DFT results

With r²SCAN, we obtain for Cl substituting for Co at the coincidence interface of B20 CoSi(001) with TiN(001) (one solute atom per 0.77 nm², matched at 4:9 surface cells, rotated by 0°, TiN strained by -2.4% and -2.4%) (remark: not checked against measurements; an idealized interface, with no sites tried inside the TiN; r2SCAN probably overstates its magnetism; the host has moments that may be an artifact; the interface was relaxed in a higher electronic state) a fracture-surface segregation energy of a substitutional solute relative to bulk CoSi, solute on the CoSi side (negative if bound) of -7.77 eV.